Simulation summary

1. orthorhombic Pb3O4 in Pbam, no. 55, at 6 GPa: hybrid DFT (HSE06) maximum distance from Pb to its first-shell neighbors 2.801 angstrom, relative volume change -11.36 %